## Tl₂CsH₃F₆ in No. 12
DFT (r2SCAN) results
mixing energy relative to CsHF₂ and TlHF₂ in the R-3m structure: -0.427 meV/atom